First-principles data

Compound	Case	Functional	Remark	Result
substrate-free HfO$_2$ film with a thickness of 8 cation layers, cut parallel to the (011) plane of the polar Pca21 crystal	bulk P along [001], NH$_3$ surface density of 3 per 37 Å² on each of the two faces	one-shot HSE06 on r²SCAN+rVV10 orbitals and geometries	this method missed its lab check; some molecules are loosely bound and turn easily; sensitive to the arrangement of H; the k-mesh can miss a band edge	ionisation potential from the bulk valence band maximum at the positively polarised face 5.45 eV; E$_{vac}$ − E$_{VBM}$(bulk) at the negative polar surface 6.62 eV
free-standing ($\bar{1}$11) slab of monoclinic (P21/c) Hf$_{0.5}$Zr$_{0.5}$O$_2$ with 5 cation layers	alternating Hf and Zr planes, 5 H$_2$O adsorbed per 44 Å² cell on each surface	r²SCAN+rVV10	the same calculation in HSE06 missed its lab check; some molecules are loosely bound and turn easily; sensitive to the arrangement of H; the k-mesh can miss a band edge	ionization energy from the bulk VBM at the surface with the higher vacuum level 5.93 eV; bulk-referenced ionization potential on the side with the lower vacuum level 5.85 eV
a free-standing (001) film of 6 cation layers cut from polar orthorhombic (Pca21) ZrO2	polar axis c, with 1 × (Cl⁻ added on the positive face and H⁺ added on the negative face) per 27 Å² cell	one-shot HSE06 on r²SCAN+rVV10 orbitals and geometries	not checked against measurements; sensitive to the arrangement of H; the k-mesh can miss a band edge	IE (positive polar face) 7.55 eV; E$_{vac}$ − E$_{VBM}$ at the negative polar surface 7.24 eV; electron affinity (EA) on the face with positive polarisation charge 3.02 eV; depth of the conduction band minimum below the vacuum level of the negative polar face 2.70 eV; computed band gap (counting any surface states) 4.53 eV